Simulation summary

Crystal & Symmetry & System & Method & Remark & Result \\
\hline
monoclinic LaPO4 (lanthanum orthophosphate) & #14 & CB electrons & r2SCAN with spin–orbit coupling & The electrons are so heavy that they may hop rather than move in bands, which the calculation assumes & Seebeck coefficient (1e+18 cm⁻³ doping, 600 K) -893 uV/K; Seebeck coefficient (1e+19 cm⁻³ doping, 600 K) -695 uV/K; Seebeck coefficient (1e+20 cm⁻³ doping, 600 K) -496 uV/K; Seebeck coefficient (1e+21 cm⁻³ doping, 600 K) -297 uV/K \\
tetragonal Zr2Pt2AlSb & #122 & - & r2SCAN & signs depend on the cell's orientation & electronic contribution to the Pockels coefficient r41 -0.67 pm/V; electronic contribution to the Pockels coefficient r63 -0.68 pm/V \\
MgZn3Te4 & I-42m & - & r2SCAN+rVV10 & - & specific heat at constant volume at 298 K 0.261 J/(g K) \\
CaMn(CO3)2 & R-3 & - & r2SCAN+U & - & Ca-projected mean phonon frequency 211 cm-1; Mn-projected mean phonon frequency 185 cm-1; C-projected mean phonon frequency 1010 cm-1; O-projected mean phonon frequency 507 cm-1 \\
AgTeSe3 & C2/m & - & r2SCAN with spin–orbit coupling & The undoped crystal's own electrons and holes change the coefficient by 10 μV/K or more up to 10²⁰ per cm³ at 300 K, up to 10²⁰ at 600 K and up to 10²¹ at 900 K, and the second set's often at heavier doping and lower temperature too. Those values, of which some even have their sign reversed, hang on the overlap, and on giving electrons and holes the same relaxation time. r2SCAN can close a real gap. HSE06 gives these bands a gap of 0.16 eV & ni at 300 K 5e+19 per cm³; ni at 600 K 1e+20 per cm³; ni at 900 K 1.7e+20 per cm³ \\
SrBiO3 & P21/c & - & r2SCAN & - & thermal expansion contribution to the band gap temperature coefficient at 300 K -0.03 meV/K; ΔEg from zero-point lattice expansion -6 meV; band gap shift at 300 K due to zero-point and thermal lattice expansion -12 meV \\
NiCu7 & Fm-3m & - & r2SCAN & - & upper limit of the phonon spectrum 268 cm-1; centroid of the phonon DOS 179 cm-1; Debye characteristic temperature from the first moment of the phonon spectrum 344 K; width of the largest phonon bandgap 0 cm-1; zero-point energy 33.4 meV atom⁻¹; specific heat at constant volume at 298 K 0.371 J/(g K) \\
cubic TaRhSn & #216 & 300 K & r2SCAN & - & κL 19 W/(m K); monoisotopic lattice thermal conductivity 20 W/(m K); phonon thermal conductivity κph in grains of size 100 nm 10 W/(m K); thermal diffusivity due to phonons 9.5 mm²/s; volumetric heat capacity at constant volume 2.02 MJ/(m³ K); mode-heat-capacity-weighted average anharmonic linewidth as a percentage of frequency 0.56 \\
InGaAsP & R3m & - & r2SCAN+rVV10 & - & In-projected mean phonon frequency 132 cm-1; Ga-projected mean phonon frequency 162 cm-1; As-projected mean phonon frequency 189 cm-1; P-projected mean phonon frequency 280 cm-1 \\
zuktamrurite (iron diphosphide) & - & - & r2SCAN & - & dω/dP of the highest-frequency phonon 3.2 cm-1/GPa; Grüneisen parameter of the highest-frequency mode 1.21; minimum of −∂ln ωi/∂ln V over modes with ωi ≥ 50 cm-1 0.45; bulk modulus (K) 185 GPa \\
rhombohedral Cu3TeS3Cl & #160 & - & r2SCAN & - & upper limit of the phonon spectrum 363 cm-1; frequency of the uppermost LO branch as q → 0 354 cm-1; centroid of the phonon DOS 169 cm-1; Debye characteristic temperature from the first moment of the phonon spectrum 325 K; width of the largest phonon bandgap 29 cm-1; zero-point energy 31.5 meV atom⁻¹ \\
orthorhombic Ca2ScGaS5 & #36 & free holes & r2SCAN with spin–orbit coupling & - & Seebeck coefficient (1e+18 cm⁻³ doping, 300 K) 525 uV/K; Seebeck coefficient (1e+19 cm⁻³ doping, 300 K) 333 uV/K; Seebeck coefficient (1e+20 cm⁻³ doping, 300 K) 176 uV/K; Seebeck coefficient (1e+21 cm⁻³ doping, 300 K) 64 uV/K \\
cubic InTe (indium monotelluride) & #225 & - & r2SCAN+rVV10 & - & In root mean square displacement (1D RMSD) at 298 K 0.131 Å; Te root mean square displacement (1D RMSD) at 298 K 0.121 Å \\
tetragonal CsAuI3 perovskite & - & free holes & r2SCAN with spin–orbit coupling & The undoped crystal's own electrons and holes change the coefficient by 10 μV/K or more up to 10¹⁹ per cm³ at 600 K and up to 10¹⁹ at 900 K, and the second set's often at heavier doping and lower temperature too. Those values, of which some even have their sign reversed, hang on the gap, and on giving electrons and holes the same relaxation time. r2SCAN usually makes a gap too narrow. HSE06 gives these bands a gap of 0.73 eV & Seebeck coefficient (1e+18 cm⁻³ doping, 600 K) 218 uV/K; Seebeck coefficient (1e+19 cm⁻³ doping, 600 K) 380 uV/K; Seebeck coefficient (1e+20 cm⁻³ doping, 600 K) 199 uV/K; Seebeck coefficient (1e+21 cm⁻³ doping, 600 K) 55 uV/K \\
monoclinic LiClO4·H2O & #15 & - & r2SCAN & - & rms displacement of Cl along the a axis at 298 K 0.126 Å; rms vibrational amplitude of Cl in the b direction at 298 K 0.114 Å; rms displacement of Cl along c at 298 K 0.109 Å; rms displacement of O along the a axis at 298 K 0.161 Å; rms vibrational amplitude of O in the b direction at 298 K 0.148 Å; rms displacement of O along c at 298 K 0.139 Å \\
orthorhombic CdGaON & #29 & - & r2SCAN & - & frequency of the most intense Raman mode 570 cm-1; % of total integrated Raman intensity in the dominant peak 32; Raman efficiency dS/dΩ of the most intense line 970 ×10⁻⁹ per cm per sr; total Raman scattering efficiency S 3000 ×10⁻⁹ per cm per sr; Tr(ε∞)/3 5.70 \\
α-germanium monoselenide & - & - & r2SCAN with spin–orbit coupling & The undoped crystal's own electrons and holes change the coefficient by 10 μV/K or more up to 10¹⁸ per cm³ at 900 K, and the second set's often at heavier doping and lower temperature too. Those values hang on the gap, and on giving electrons and holes the same relaxation time. r2SCAN usually makes a gap too narrow. HSE06 gives these bands a gap of 1.34 eV & intrinsic a-axis conductivity normalised by the relaxation time τ at 600 K 0.00091 ×10¹⁸ per Ω m s; intrinsic a-axis conductivity normalised by the relaxation time τ at 900 K 0.047 ×10¹⁸ per Ω m s; b-axis electrical conductivity per relaxation time σ/τ of the undoped material at 600 K 0.00019 ×10¹⁸ per Ω m s; b-axis electrical conductivity per relaxation time σ/τ of the undoped material at 900 K 0.013 ×10¹⁸ per Ω m s; ratio of c-axis electrical conductivity to relaxation time at 600 K without doping 0.00024 ×10¹⁸ per Ω m s; ratio of c-axis electrical conductivity to relaxation time at 900 K without doping 0.017 ×10¹⁸ per Ω m s \\
rhombohedral As2Se2S & #166 & - & HSE06 with spin–orbit coupling & - & intrinsic a-axis conductivity normalised by the relaxation time τ at 600 K 0.0025 ×10¹⁸ per Ω m s; intrinsic a-axis conductivity normalised by the relaxation time τ at 900 K 0.078 ×10¹⁸ per Ω m s; ratio of c-axis electrical conductivity to relaxation time at 600 K without doping 0.00096 ×10¹⁸ per Ω m s; ratio of c-axis electrical conductivity to relaxation time at 900 K without doping 0.029 ×10¹⁸ per Ω m s \\
MgSnP2 & I-42d & - & r2SCAN & signs depend on the cell's orientation & electronic contribution to the Pockels coefficient r63 -3.56 pm/V; electronic contribution to the Pockels coefficient r41 -3.34 pm/V \\
CsCl-type barium telluride & - & CB electrons & r2SCAN with spin–orbit coupling & The undoped crystal's own electrons and holes change the coefficient by 10 μV/K or more up to 10¹⁸ per cm³ at 900 K, and the second set's often at heavier doping and lower temperature too. Those values hang on the gap, and on giving electrons and holes the same relaxation time. r2SCAN usually makes a gap too narrow. HSE06 gives these bands a gap of 1.42 eV & Seebeck coefficient (1e+18 cm⁻³ doping, 300 K) -453 uV/K; Seebeck coefficient (1e+19 cm⁻³ doping, 300 K) -259 uV/K; Seebeck coefficient (1e+20 cm⁻³ doping, 300 K) -97 uV/K; Seebeck coefficient (1e+21 cm⁻³ doping, 300 K) -36 uV/K \\
Ca12Al14O33 & I-4 & electrons & r2SCAN with spin–orbit coupling & - & maximum power factor divided by relaxation time at 300 K 3.0 ×10¹⁰ W/(m K² s); maximum power factor divided by relaxation time at 600 K 8.2 ×10¹⁰ W/(m K² s); maximum power factor divided by relaxation time at 900 K 14 ×10¹⁰ W/(m K² s) \\
hexagonal ScTe (scandium monotelluride) & #194 & 600 K & r2SCAN & metallic, and in good metals electrons carry most of the heat; by r2SCAN, their part is 9 W/(m K) at 300 K; the lattice part leaves out scattering by electrons, so may be too high & lattice thermal conductivity along the a axis within a single 100 nm grain 1.6 W/(m K); κL ∥ b (within one 100 nm grain) 1.6 W/(m K); phonon thermal conductivity in the c direction inside one 100 nm grain 2.6 W/(m K) \\
CuPdF4 & P21/c & - & r2SCAN+rVV10 & - & saturation magnetisation μ_0M_s 0.15 T \\
orthorhombic BaMgF4 (barium magnesium fluoride) & #63 & - & r2SCAN & - & percentage change in lattice constant a for a volume change of 1% 0.24; relative change in lattice constant b (%) for a volume expansion of 1% 0.56; % change in c per 1% change in cell volume 0.20 \\